DFT results

formula	system	functional	remark	scissile F–F bond length in the transition-state geometry [Å]
Si(100)-(2×1), with one F on each dimer atom	etch step F2(g) → F (on a further Si) + F (on the site's neighbour Si and the site's own Sn), with the surface's Si-Sn (the named bond) parted (the first reaction of F2 near the Sn-Si back bond of (*Si)2SnF2; once the site has reacted with 1 F2; Sn in place of the reacting Si atom), 1.18 nm² cell	r2SCAN+rVV10	the saddle may be that of another motion	1.41